First-principles data

1. TiMg15 (P-6m2): DFT (r2SCAN) E_f 0.0 eV/atom
2. InSc6S3 (P21/m): DFT (r2SCAN) E_f -1.3 eV/atom
3. UAg2Rb2Te4 (C2/m): r2SCAN+rVV10 E_f -0.9 eV/atom
4. Al4TaTi5 (P4/mmm): DFT (r2SCAN) E_f -0.3 eV/atom
5. RuBaCl6 (C2/c): r2SCAN+rVV10 E_f -1.6 eV/atom
6. GaCa2GeP (P21/m): r2SCAN+rVV10 E_f -0.9 eV/atom
7. Bi3OBr7 (P3m1): r2SCAN+rVV10 E_f -0.9 eV/atom
8. InMn2Sc6 (Immm): DFT (r2SCAN) E_f -0.2 eV/atom